* ordered Hf0.5Zr0.5O2 (space group Pc, No. 7), Sc atom occupying a Hf lattice site adjacent to a Ta atom occupying a Hf lattice site (Sc_Hf–Ta_Hf), polar orthorhombic polymorph, (001) planes occupied alternately by hafnium and zirconium, defect with net charge +1, electron spin 1/2 and symmetry close to C1: PBEsol on HSE06 geometries spin population summed over all Hf atoms -0.01 electrons, spin population summed over all O atoms 1.04 electrons, spin population summed over all Sc atoms -0.01 electrons, spin population summed over all Ta atoms 0.00 electrons, spin population summed over all Zr atoms -0.02 electrons
* the gas-phase ligand exchange SnCl2 + In(CH3)3 → Sn(CH3)Cl + In(CH3)2Cl: collision-limit rate theory on CCSD(T)//ωB97X-D3(BJ) (remark: not checked against measurements; no saddle was found, and the real rate may be far lower) log10 rate constant (upper bound, cm3 molecule-1 s-1, 100 °C, high-P limit) -9.7, log10 rate constant (upper bound, cm3 molecule-1 s-1, 200 °C, high-P limit) -9.6, log10 rate constant (upper bound, cm3 molecule-1 s-1, 300 °C, high-P limit) -9.6, log10 rate constant (upper bound, cm3 molecule-1 s-1, 400 °C, high-P limit) -9.6